Compound, Space group, System, Method, Result, measured
rock-salt mercury monoxide, "Fm-3m, cubic", external pressure of 12 GPa, r2SCAN meta-GGA, lattice parameter a 4.757 angstrom; calculated density 13.37 g cm⁻³; average nearest-neighbor distance 2.378 angstrom; shortest Hg–X distance (X in the first shell) 2.378 angstrom; longest center-to-vertex distance in the Hg coordination polyhedron 2.378 angstrom; ΔV/V -7.105 %, "HgO (montroydite, orthorhombic, Pnma) at ambient pressure: density = 11.14 g/cm³"
Mg2AlBiO6, R3, +1.6% biaxial strain in the (0001) plane, HSE06 hybrid DFT, lattice parameter a 5.228 angstrom; unit-cell edge length c 13.61 angstrom; calculated density 5.886 g cm⁻³; average nearest-neighbor distance 1.982 angstrom; shortest Mg–X distance (X in the first shell) 2.042 angstrom; longest center-to-vertex distance in the Mg coordination polyhedron 2.183 angstrom, -